Within MS0, URhIn (space group P-62m) is found to have a net magnetization of 0.64 μB per atom. NbV<sub>4</sub>Pd<sub>5</sub> (space group P4/mmm) was studied in PET-OMat-S (machine-learned potential) (remark: without LO-TO splitting), where its highest Γ-point phonon frequency equals 274 cm⁻¹. SeOCl<sub>2</sub> (space group P2<sub>1</sub>/m) (at 1 GPa) was studied in rev-vdW-DF2, where its median optical excitation energy equals 4.590 eV. Within r²SCAN+rVV10, HfSTe (space group P-6m2) is found to have an electronic DOS in a window of about ±0.2 eV centered on the Fermi energy of 0.353 states/eV per atom. zinc-blende mercury selenide (space group F-43m) (sheared by +1.2% between the [110] and [001] axes) was studied in Stillinger-Weber (force field), where its elastic strain energy equals 0.288 meV per atom and its tangential stress equals 0.273 GPa. Au2MoO4 (space group Fd-3m) was studied in LDA+U, where its average electron effective mass equals 1.46 m0. Within GGA-PBEsol, Cs<sub>2</sub>LiOsC<sub>6</sub>N<sub>6</sub> (space group Fm-3m) is found to have a net magnetization of 0.06 μB per atom. Within MACE-MPA-0 (machine-learned potential), FeRuPt<sub>4</sub>Ni<sub>4</sub> (space group P4mm) (under biaxial strain of +1.5% in the (110) plane) is found to have a volume per atom of 13.6 Å3/atom. PtV (space group P4/mmm) was studied in AM05, where its electronic DOS in a window of about ±0.4 eV centered on the Fermi energy equals 0.803 states/eV per atom. CaPdPO6 (space group P312) (-1.2% biaxial strain in the (0001) plane) was studied in HISS (remark: doubtful: the average over energy may be far from the value at the Fermi level itself, and can even change the other way), where its electronic DOS in a window of about ±0.2 eV centered on the Fermi energy equals 0.462 states/eV per atom. Within HSE, PbZrO3 (space group Pbam) (+1% biaxial strain in the (001) plane) is found to have a computed bandgap of 3.89 eV. Within r²SCAN, CsGa<sub>6</sub> (space group Pm-3m) is found to have a computed bandgap of 0.00 eV.